First-principles data

According to r2SCAN+rVV10, a hexagonal Zr (0001)/rhombohedral Sb2Te3 (0001) stack (remark: this method failed a lab check: work of separation) has an interfacial work of separation of 1.71 J/m^2. According to r2SCAN+rVV10 with HSE06 band edges, a film of triclinic Nb2Se9 (001) on orthorhombic K2PtS2 (001) has a VBO (Nb2Se9 relative to K2PtS2) of 0.0298 eV and a CBO (Nb2Se9 relative to K2PtS2) of -0.887 eV. According to r2SCAN, a Sc3Zn gate on amorphous ZrO2 (remark: a learned potential made the glass; this method failed a lab check: effective work function on HfO₂) has an effective metal work function of 3.58 eV. At the r2SCAN+rVV10 level, monolayer MoTe2 on Rh(100) shows a work per unit area to rigidly separate the interface of 1.86 J/m^2, a height of the monolayer above the substrate surface of 2.35 Å, a contact work function of 5.20 eV and a vacuum level with the sheet relative to that without it of -0.799 eV.